When Sr6Se5S (space group C2/m, No. 12) is calculated with r2SCAN+rVV10, the single-crystal elastic constant C46 is 11.9 GPa. When IrNi (space group Pmmn, No. 59) is calculated with r2SCAN meta-GGA, the single-crystal elastic constant C11 is 506 GPa, the single-crystal elastic constant C12 is 154 GPa, the single-crystal elastic constant C13 is 181 GPa, the single-crystal elastic constant C22 is 489 GPa, the single-crystal elastic constant C23 is 165 GPa and the single-crystal elastic constant C33 is 472 GPa.